Computed values

Calculations on a neutral vacant Tl site (VTl) in Fr2NaTlF6 in Fm-3m, #225 (periodic cell with 40 atoms) with DFT-r2SCAN (remark: doubtful: the cell's symmetry or starting geometry may have kept it from a lower structure) yield a largest single-site spin moment (m_max) of 0.354 μB. Calculations on ZnBi2O4 in C2/m, #12 with r2SCAN+rVV10 yield a mean atomic volume of 14.7 Å³ per atom. With r2SCAN+SOC, we obtain for ordered ScTe0.5S0.5(11-20) surface in P6_3/mmc, #194 (3.8 Å thick film) (remark: doubtful: it includes the strain energy of another functional's geometry) a surface energy γ of 0.68 J m⁻². Calculations on Hf replacing Ti (HfTi) in TiTaSn4 in I4/mcm, #140 (1 of 4 replaced) with DFT-PBEsol yield a substitutional energy of 0.07 eV. Calculations on LaSbO2Te in I4mm, #107 with MACE-MPA-0 (machine-learned potential) yield a mean atomic volume of 20.6 Å³ per atom. Calculations on the (010) surface of InGa2N2As in Imm2 (5.4 Å film) with vdW-DF3-opt2 yield a surface energy γ of 1.03 J m⁻². Calculations on the (010) surface of Bi4S5Se in C2/m (6.1 Å film) with MS1 yield a conduction band minimum below the vacuum level of 4.55 eV. With PET-OMAD-S (machine-learned potential), we obtain for RhAuCuZn in F-43m, #216 a bulk modulus B of 175 GPa. With DFT-HSE06, we obtain for the (001) surface of Ca3Ni4In4 in I-43m (7.7 Å film) a DOS near EF (about ±0.2 eV) of 0.462 states/eV per atom. With DFT-PBEsol, we obtain for BaLa2RuO6 in R-3, #148 an a of 6.247 Å and a cell length c of 13.80 Å. Calculations on Au5Ag4Ge(101) surface in P4/mmm, #123 (8.6 Å thick film) with DFT-HSE06 yield a computed electronic band gap of 0.00 eV. With DFT-HSE06, we obtain for Zn substituting for Hg in HgCr2O4 in Fd-3m (1 in 4) (remark: doubtful: it includes the strain energy of another functional's geometry) a substitutional energy of -2.79 eV. With PET-OMAD-S (machine-learned potential), we obtain for LaSeF(11-20) surface in P6_3/mmc, #194 (6.3 Å thick film) a surface energy γ of 0.55 J m⁻². Calculations on the (001) surface of In5Sn2Bi4 in P2/m (11.0 Å film) with DFT-PBEsol yield a work function Φ of 4.13 eV. Calculations on ordered Mg0.5Zn0.375Cd0.125S in P1, #1 with DFT-HSE06 yield a CBM effective mass of 0.23 mₑ. With DFT-r2SCAN, we obtain for Hf6FeAs2 in P-62m, #189 a bulk modulus B of 145 GPa.